{"formula": "Ca3Pd4Sb2", "sg": "C2/m", "xc": "r2SCAN meta-GGA", "intensity reflection coefficient at 450 nm [%]": 39, "intensity reflection coefficient at 550 nm [%]": 47, "intensity reflection coefficient at 633 nm [%]": 55, "intensity reflection coefficient at 650 nm [%]": 55}
{"formula": "BaTmCo4O7", "sg": "P1", "xc": "r2SCAN+U", "formation energy per atom [eV per atom]": -2.07}
{"formula": "Bi3Te4", "sg": "C2/m", "xc": "r2SCAN+rVV10", "average volume of bismuth atoms by Bader partitioning [Å^3]": 28.3, "average volume of tellurium atoms by Bader partitioning [Å^3]": 42.9}
{"formula": "Ag2PbZrCl8", "sg": "P-1", "xc": "r2SCAN with spin–orbit coupling", "spin-orbit-induced spin splitting in the valence band [meV]": 0.00, "coefficient α of the SOC-induced valence-band spin splitting [eV Å]": 0.00, "CB spin splitting [meV]": 0.00, "CB spin-splitting coefficient α [eV Å]": 0.00}
{"formula": "Nb4MnRh5", "sg": "P4/mmm", "xc": "r2SCAN meta-GGA", "calculated electronic band gap [eV]": 0.00}
{"formula": "Sc6C2O", "sg": "C2/m", "xc": "r2SCAN meta-GGA", "elastic stiffness constant C11 [GPa]": 137, "elastic stiffness constant C12 [GPa]": 57.1, "elastic stiffness constant C13 [GPa]": 76.4, "elastic stiffness constant C22 [GPa]": 221, "elastic stiffness constant C23 [GPa]": 34.6, "elastic stiffness constant C33 [GPa]": 168}
{"formula": "LaCuSi3", "sg": "Cmmm", "xc": "r2SCAN meta-GGA", "Cu quadrupolar coupling magnitude [MHz]": 4.65, "frequency of the uppermost Cu NQR line [MHz]": 2.44}
{"formula": "Hg3UF6", "sg": "P-31m", "xc": "r2SCAN+rVV10", "calculated electronic band gap [eV]": 0.00}
{"formula": "CsTlUBr6", "sg": "P-31c", "xc": "r2SCAN+U shifted to the HSE06 gap", "long-wavelength limit of the optical refractive index n∞": 1.72, "optical permittivity ε_opt": 2.97, "RI at 589 nm": 1.77, "Δn(λ → ∞)": 0.039, "refractive-index anisotropy at 589 nm": 0.047, "Abbe's number": 24}
{"formula": "Cr2Ni9Cu", "sg": "P4/mmm", "xc": "r2SCAN meta-GGA", "formation energy per atom [eV per atom]": 0.03}
{"formula": "VIrB3", "sg": "Cmcm", "xc": "r2SCAN meta-GGA", "electron occupation of the 3d subshell per vanadium atom": 3.9, "occupied V 3d band center relative to the Fermi level [eV]": -3.01, "electron occupation of the 5d subshell per iridium atom": 7.7, "occupied Ir 5d band center relative to the Fermi level [eV]": -4.36, "electron occupation of the 2p subshell per boron atom": 2.6, "occupied B 2p band center relative to the Fermi level [eV]": -6.36}
{"formula": "Rb4AgAuBi2", "sg": "C2/m", "xc": "r2SCAN shifted to the HSE06 gap with spin–orbit coupling", "long-wavelength limit of the optical refractive index n∞": 2.83, "optical permittivity ε_opt": 7.99, "RI at 589 nm": 3.83, "Δn(λ → ∞)": 0.655, "refractive-index anisotropy at 589 nm": 1.907, "lowest photon energy with direct absorption coefficient α_dir ≥ 1 μm⁻¹ [eV]": 1.63}
{"formula": "AuSe4S2Cl2", "sg": "P-1", "xc": "r2SCAN+rVV10 shifted to the HSE06 gap", "calculated absorption onset relative to the band gap [eV]": 0.12, "lowest photon energy with direct absorption coefficient α_dir ≥ 10 μm⁻¹ [eV]": 1.17, "photovoltaic efficiency limit of a 0.5 μm film from direct optical transitions [%]": 20.9}
{"formula": "Ra2InSbO6", "sg": "Fm-3m", "xc": "HSE06 hybrid DFT", "calculated minimum direct energy gap [eV]": 2.18, "calculated band gap with SOC [eV]": 2.18, "calculated min. direct gap (incl. SOC) [eV]": 2.18}
{"formula": "Ba2InNpO6", "sg": "Fm-3m", "xc": "r2SCAN meta-GGA", "energy above hull (E_hull) [meV/atom]": 0.0, "cohesive energy of the solid [eV per atom]": 5.75, "calculated density [g/cm3]": 7.64, "heat of formation with spin-orbit effects included [eV per atom]": -2.976}
{"formula": "Sc3TeSe", "sg": "P2_1/m", "xc": "HSE06 hybrid DFT", "magnitude of the largest Sc magnetic moment within atomic spheres [μB]": 0.36}
{"formula": "CsLiNd2S4", "sg": "Cmcm", "xc": "r2SCAN+rVV10", "mean atomic volume [A^3/atom]": 26.5}
{"formula": "Y2Ni4AlGe3", "sg": "P-4m2", "xc": "r2SCAN meta-GGA", "interband part of Im ε(ω) at a photon energy of 0.5 eV": 77, "interband part of Im ε(ω) at a photon energy of 0.75 eV": 40, "interband part of Im ε(ω) at a photon energy of 1 eV": 24, "interband part of Im ε(ω) at a photon energy of 1.25 eV": 16, "interband part of Im ε(ω) at a photon energy of 1.5 eV": 12, "interband part of Im ε(ω) at a photon energy of 2 eV": 12}
{"formula": "dichromium triselenide (Cr2Se3)", "sg": "C2/m", "xc": "r2SCAN meta-GGA", "nearest-neighbour Cr–Se distance [Å]": 2.46}
{"formula": "TbH2Br", "sg": "R-3m", "xc": "r2SCAN+rVV10", "me* (∥ ab) [m0]": 0.72, "electron effective mass along c [m0]": 1.0}
{"formula": "C14H12Cl2CuN4S2", "sg": "P2_1", "xc": "r2SCAN+rVV10", "average volume of copper atoms by Bader partitioning [Å^3]": 12.4, "average volume of carbon atoms by Bader partitioning [Å^3]": 10.0, "average volume of nitrogen atoms by Bader partitioning [Å^3]": 13.7, "average volume of hydrogen atoms by Bader partitioning [Å^3]": 5.3, "average volume of sulfur atoms by Bader partitioning [Å^3]": 24.3, "average volume of chlorine atoms by Bader partitioning [Å^3]": 30.0}
{"formula": "Y3Bi2S", "sg": "P-3m1", "xc": "r2SCAN+rVV10", "Re(ε) at 633 nm": 7.8, "optical dielectric constant (imaginary part, 633 nm)": 11}
{"formula": "β-K2SO4-type thallium(I) selenate", "xc": "r2SCAN with spin–orbit coupling", "spin-orbit-induced spin splitting in the valence band [meV]": 0.00, "coefficient α of the SOC-induced valence-band spin splitting [eV Å]": 0.00, "CB spin splitting [meV]": 0.00, "CB spin-splitting coefficient α [eV Å]": 0.00}
{"formula": "Mg2CuSi", "sg": "Amm2", "xc": "r2SCAN meta-GGA", "plasma frequency [eV]": 6.29, "square root of the mean-square Fermi velocity [×10⁵ m/s]": 9.36, "resistivity–mean free path product (ρλ) [×10⁻¹⁶ Ω m²]": 12.7, "plasma frequency along the direction where it is lowest [eV]": 4.83, "maximum plasma frequency [eV]": 8.08, "ρ × λ (best axis) [×10⁻¹⁶ Ω m²]": 8.57}
{"formula": "Ac(OH)2Br", "sg": "P21/m", "xc": "r2SCAN meta-GGA", "DOS effective mass md* of the conduction band [m0]": 0.34, "effective density of states in the conduction band at 300 K [cm⁻³]": 4.9e+18, "gap to the next-higher conduction band [eV]": 0.27, "hole eff. mass [m0]": 1.9, "hole DOS effective mass [m0]": 2.4, "valence-band effective DOS at 300 K [cm⁻³]": 9.3e+19}
{"formula": "Ba2SrSiO", "sg": "P4/mmm", "xc": "r2SCAN+rVV10", "O quadrupolar coupling magnitude [MHz]": 1.21, "frequency of the uppermost O NQR line [MHz]": 0.364}
{"formula": "Ba3CdSb2O9", "sg": "P-3m1", "xc": "r2SCAN with spin–orbit coupling", "r2SCAN+SOC band gap [eV]": 1.04}
{"formula": "ZrWCr", "sg": "Imma", "xc": "r2SCAN with spin–orbit coupling", "Cr orbital moment for magnetization along the c axis [μB]": -0.043, "orbital magnetic moment of chromium with spins along the b axis [μB]": -0.062}
{"formula": "Hf3Ti2Sn3", "sg": "P6_3/mcm", "xc": "r2SCAN meta-GGA", "interband part of Im ε(ω) at a photon energy of 3 eV": 14, "interband part of Im ε(ω) at a photon energy of 5 eV": 9.3}
{"formula": "K2NdErTe4", "sg": "P2/m", "xc": "r2SCAN+rVV10 shifted to the HSE06 gap", "RI (λ = 589 nm, ⊥ ab plane)": 2.61, "a-axis refractive index at 589 nm": 2.95, "refractive index at 589 nm for light polarized along b": 2.95}
{"formula": "CsSrSbBr6", "sg": "P312", "xc": "r2SCAN+rVV10 shifted to the HSE06 gap", "lowest photon energy with direct absorption coefficient α_dir ≥ 1 μm⁻¹ [eV]": 3.78, "calculated absorption onset relative to the band gap [eV]": 0.01, "lowest photon energy with direct absorption coefficient α_dir ≥ 10 μm⁻¹ [eV]": 3.91, "coefficient of direct absorption for 589 nm light [per μm]": 0.00, "photovoltaic efficiency limit of a 0.5 μm film from direct optical transitions [%]": 0.3}
{"formula": "Fe3Cr2Sb(PO4)6", "sg": "P1", "xc": "r2SCAN+U", "modulus of rigidity [GPa]": 48.6, "Young's modulus [GPa]": 130, "Poisson's ratio": 0.34, "calculated density [g/cm3]": 3.59, "B [GPa]": 132, "universal anisotropy": 0.59}